Computed values

Crystal & Space group & Theory & Result & lab value \\
\hline
Ce3HfO8 & C2/c & hybrid DFT (HSE06) & calculated smallest direct gap 3.44 eV & - \\
Ga2O3 & Cmc21 & hybrid DFT (HSE06) & calculated smallest direct gap 4.32 eV; ρ 4.28 g/cm³; E_compound − E_competing phases 57 meV atom⁻¹ & Ga2O3 (α, R-3c): density 6.46 g/cm³; Ga2O3 (β, C2/m): smallest direct gap 4.9 eV (ARPES) \\